AuSbTe₂ (Cmmm), Auᵢ⁰, 32 atoms per supercell by MVS → density of states within about 0.4 eV of the Fermi level 0.372 states/eV per atom